Simulation summary

When a (10-10) slab of Sc3RhIn3Sn2 [P-62m] (film thickness 12.7 Å) is calculated with rev-vdW-DF2, the work function is 3.94 eV.
We ran DFT-PBEsol on a (11-20) slab of PtCu4Ga [P-3m1] (film thickness 4.1 Å) and found that its work function is 4.65 eV.
When a (010) slab of Nb8Ge [Fmmm] (film thickness 9.7 Å) is calculated with HISS, the work function is 4.08 eV.
When a thin (10-10)-oriented layer of Fe3Al (approximately 9 Å in thickness, {10-10}-oriented in the parent hexagonal frame, nickel in place of the outermost iron) is calculated with DFT-HSE06 (remark: doubtful), the work function is 4.51 eV.
When the (110) surface of WPt3Cu2 [P4/mmm] (7.8 Å film) is calculated with DFT-PBEsol, the work function is 5.14 eV.
When a (111) slab of Sc6In2N [Fm-3m] (film thickness 20.6 Å) is calculated with DFT-PBEsol, the work function is 3.90 eV.
We ran DFT-HSE06 on a (10-10) slab of Sc3NiAl3Si2 [P-62m] (film thickness 17.0 Å) and found that its work function is 3.39 eV.
When a thin (001)-oriented layer of NbGe (thickness of about 10 Å, with substitution of the outermost Nb by Ta) is calculated with MS-PBEl, the work function is 4.06 eV.
When the (001) surface of Sc4In2O [I4/mmm] (15.1 Å film) is calculated with WC, the work function is 3.56 eV.
When a (001) slab of LaPdSn2 [Cmcm] (film thickness 9.3 Å) is calculated with DFT-HSE06, the work function is 4.06 eV.
We ran DFT-r2SCAN on a (110) slab of HfTiNbPd [P4mm] (film thickness 9.2 Å) and found that its work function is 4.21 eV.
We ran HISS on a (10-10) slab of BaPd2Ga [P6_3/mmc] (film thickness 3.8 Å) and found that its work function is 2.67 eV.
We ran r2SCAN+rVV10 on a (111) slab of Ni8N [Fm-3m] (film thickness 12.3 Å) and found that its work function is 5.24 eV.
When a (110) slab of ZnAl [P4/mmm] (film thickness 6.0 Å) is calculated with DFT-r2SCAN, the work function is 4.52 eV.
We ran DFT-r2SCAN on a (110) slab of Y3RhPd2InSn2 [Amm2] (film thickness 7.1 Å) and found that its work function is 3.49 eV.
We ran DFT-r2SCAN on a thin (110)-oriented layer of Y8RuCu2 (thickness: approx. 10 Å, indexing: ordered cell, substitution: Lu for outermost Y) (remark: doubtful) and found that its work function is 3.00 eV.
When the (100) surface of In2Te [Cmcm] (8.7 Å film) is calculated with HSE12s, the work function is 4.20 eV.
We ran HSEsol+SOC on a (100) slab of LuCu2Si2 [I4/mmm] (film thickness 7.7 Å) and found that its work function is 4.37 eV.
When a (0001) slab of Ta4Nb3 [R-3m] (film thickness 13.2 Å) is calculated with DFT-r2SCAN, the work function is 3.92 eV.
When a (100) slab of SrCa2Zn2 [Cmmm] (film thickness 4.4 Å) is calculated with DFT-PBEsol, the work function is 2.81 eV.
When a (11-20) slab of Au2AgZn [R-3m] (film thickness 7.2 Å) is calculated with DFT-HSE06, the work function is 4.44 eV.
When a (100) slab of PtNi3Al4 [I4/mmm] (film thickness 4.1 Å) is calculated with DFT-r2SCAN, the work function is 4.85 eV.
We ran DFT-HSE06 on a thin (101)-oriented layer of Nb2Pt (thickness of about 12 Å, with substitution of the outermost Nb by V) and found that its work function is 4.18 eV.
We ran HSEsol+SOC on a (100) slab of ScPtAg [P4/nmm] (film thickness 8.7 Å) and found that its work function is 3.83 eV.